Calculated properties

[CCSD(T) embedded in RPA+] KH, Schottky pair, rock-salt (remark: The program warned of cutoff_below_recommended; not checked against measurements): E_form for widely separated, fully ionized defects = 2.02 eV
[DFT-r2SCAN] Al-O-N glass (42.9 at.% O and 14.3 at.% N, balance Al), N-on-O antisite (NO), site-averaged, electron reservoir at the VBM and atomic reservoirs of N₂ and O₂ molecules (remark: the same calculation in HSE06 failed its lab check in oxides; a learned potential made the glass): formation energy of the defect with charge 0 = 5.16 eV, formation energy of the defect with charge -1 = 6.14 eV